Simulation summary

[PBE+D3(BJ)] HfTiS2Se2 in Pm, sheet, 3 layers: cleavage energy = 0.49 J m⁻²
[PBE+D3(BJ)] ZrSnTe4 in P2/m, monoclinic, two-dimensional structure, layer number N = 1: cleavage energy = 0.46 J m⁻²
[MACE-MPA-0+D3(BJ) (machine-learned potential)] Hf2ZrSe6 in P-31m, sheet, 4 layers: cleavage energy = 0.47 J m⁻²
[PET-MAD-S 1.6+D3(BJ) (machine-learned potential)] ordered In0.5Ga0.5Se in R3m, rhombohedral, two-dimensional structure, 2L: cleavage energy = 0.31 J m⁻²